Computed values

At the PBEsol level, Nb3V2N5 (I4/mmm) (-1.5% biaxial strain in the (001) plane) shows a strain normal to the (001) plane of 1.028 %.

At the PBEsol level, Pb2SeTe (R-3m, #166) shows a density of 8.369 g/cm³, a mean distance to the nearest neighbour of 3.102 Å, a lattice constant a of 4.434 Å, a lattice constant c of 21.71 Å and a mean distance from the Pb site to its 6 nearest neighbours of 3.136 Å.